First-principles data

GGA-PBEsol gives an O substitutional on N (O_N) (next to 4 In) in In₄GaAlN₆ (R3, no. 146) (1 in 12) a substitutional energy of -2.15 eV.
MACE-MPA-0+D3(BJ) (machine-learned potential) gives a Cl substitutional on S (Cl_S) (site 4 of 6) in ordered SnS₁.₅Se₀.₅ (P3m1, no. 156) (1 in 18) a substitutional energy of -0.38 eV.
MACE-MPA-0 (machine-learned potential) predicts that an Al substitutional on Zn (Al_Zn) in Y₂Ni₃ZnGe₄ (P4̄m2, no. 115) (1 in 4) has a substitutional energy of -0.31 eV.
HSE predicts that a B substitutional on C (B_C) in HfRu₃C (Pm3̄m, no. 221) (1 in 8) (remark: doubtful: it includes the strain energy of another functional's geometry) has a substitutional energy of -0.92 eV.